Calculated properties

Task: estimate the result of a mean-field microkinetic model on rev-vdW-DF2 (worse than guessing on published processes) for thermal ALD of Ir on Ir(100) from Ir(acac)(CO)2, then O3 (doses: 10 Pa for 2 s then 100 Pa for 10 s, with 5 s purges, acac: acetylacetonate) (remark: this model missed its lab check; the model has no sink for the precursor's carbon, so any that stays limits growth; the precursor may go on decomposing, so the real window may end far lower; the film may be impure).
Answer: lower limit of the ALD temperature window (scanned from 50 to 400 °C) 50 °C

Task: estimate the result of a mean-field microkinetic model on RPBE//rev-vdW-DF2 (worse than guessing on published processes) for thermal atomic layer deposition of Rh on Rh(100) using CpRh(CO)2 and O3 (doses: 10 Pa for 2 s then 100 Pa for 10 s, with 5 s purges) (remark: this model missed its lab check; the precursor already loosens a ligand as it lands; the model has no sink for the precursor's carbon, so any that stays limits growth; saturation is unsure, as dense layers rebuild the surface).
Answer: lower limit of the ALD temperature window (scanned from 50 to 400 °C) 175 °C

Q: What does a mean-field microkinetic model on r2SCAN+rVV10//rev-vdW-DF2 (worse than guessing on published processes) give for thermal Ni ALD on Ni(111) using Ni(Me-amd)2 followed by H2O2 (doses: 10 Pa for 2 s then 100 Pa for 10 s, with 5 s purges, Me-amd: N,N'-dimethylacetamidinate) (remark: this model missed its lab check; the model has no sink for the precursor's carbon, so any that stays limits growth)?
A: The lower limit of the ALD temperature window (scanned from 50 to 400 °C) is 300 °C.